Calculated properties

| compound | symmetry | case | functional | 248 nm extinction ratio as a wire-grid polarizer [dB] | transmission of the wire grid at 248 nm [%] |
|---|---|---|---|---|---|
| Ca3Bi4 | Fdd2 | - | Meep, on r2SCAN | 23.1 | 45 |
| MgNiTe<sub>2</sub> | P-3m1, #164 | gap: own, wavelength: 248, period: 100, width: 30, height: 150 | Meep, on r2SCAN | 39.6 | 42 |
| pyrochlore Ca<sub>2</sub>Ir<sub>2</sub>O<sub>7</sub> | - | - | Meep, on r2SCAN | 15.0 | 47 |
| NaCrW<sub>2</sub>O<sub>8</sub> | P2/c, #13 | - | Meep, on r2SCAN+U with the gap of HSE06 | 10.7 | 67 |
| Ni<sub>5</sub>Os<sub>2</sub> | C2/c, #15 | - | Meep, on r2SCAN | 22.0 | 51 |
| Zr<sub>2</sub>TaC<sub>2</sub> | C2/c, #15 | - | Meep, on r2SCAN | 34.7 | 44 |
| LaY<sub>3</sub>Pt<sub>3</sub>Ag | Pmm2, #25 | - | Meep, on r2SCAN | 25.5 | 45 |
| SrCu<sub>4</sub>Ag | Cmmm, #65 | - | Meep, on r2SCAN | 13.0 | 37 |